First-principles data

compound & system & method & remark & result \\
\hline
the reaction HCHO* → CH2* + O* on Mo(110) precovered with 1.7 C6H6 per nm² & 1.75 nm² cell & harmonic transition-state theory on RPBE//rev-vdW-DF2 & - & log10 of the forward rate constant in s⁻¹ (200 °C) 8.0; log10 of the forward rate constant in s⁻¹ (300 °C) 8.9; log10 of the forward rate constant in s⁻¹ (400 °C) 9.6; log10 of the backward rate constant in s⁻¹ (300 °C, per site at unit coverages) -5.5 \\
a-InGaZnO (In:Ga:Zn = 3:2:1) & H that isn't a hydroxyl's at an O vacancy holding one H (charge 0; with one electron trapped on metals) & r2SCAN & not checked against measurements; a learned potential made the glass; such forms are almost never the stable ones; most sites may ionize in a larger cell; some sites have a separate and much higher structure than the next lower charge's & isotropic ¹H hyperfine coupling (mean over 14 sites) 73 MHz; isotropic ¹H hyperfine coupling (lowest of 14 sites) 5.0 MHz; isotropic ¹H hyperfine coupling (highest of 14 sites) 302 MHz; scatter (1σ) of the isotropic ¹H hyperfine coupling (over 14 sites) 78 MHz; isotropic ¹H hyperfine coupling (mean over the 5 sites where it's bonded to 1 Ga and 1 Zn) 23 MHz; isotropic ¹H hyperfine coupling (mean over the 3 sites where it's bonded to 1 In and 1 Ga) 63 MHz \\